First-principles data

Q: What does r2SCAN+rVV10 give for Ba2Co3IrCu2 (space group Pm, No. 6) (remark: doubtful: it includes the strain energy of another functional's geometry)?
A: The energy relative to the composition-weighted average of BaIr2Cu and BaCo2Cu in their R3m forms is -40.07 meV/atom.